First-principles data

revPBE predicts that Ge2SiC (space group Pmm2) (+2% uniaxial strain along [010]) has a density of states within about 0.2 eV of the Fermi energy of 0.218 states/eV per atom and a Fermi-surface average of v_F of 8.968 10⁵ m/s.
PBEsol predicts that Pb2GeSiO8 (space group P-4m2) (remark: doubtful) has a harmonic average of the effective mass of holes over crystal directions of 7.321 m_0.